Computed values

- FeMn$_{3}$Ge$_{2}$ (Amm2, no. 38): r²SCAN ΔH$_{f}$ -0.09 eV per atom
- CuGeAsTe (I2$_{1}$2$_{1}$2$_{1}$, no. 24): r2SCAN+rVV10 ΔH$_{f}$ -0.04 eV per atom